According to r2SCAN on HSE06 geometries, Au on Ga's site in wurtzite GaN (P63mc) (charge -1, spin 1/2, about C3v symmetry, nucleus: Ga with 4 N at 1.95 to 1.96 Å, 5.15 Å from the atom with the most spin) has a ⁶⁹Ga quadrupole coupling constant of 0.46 MHz and an integrated spin magnetization in the atom's Voronoi volume of 0.004 electrons.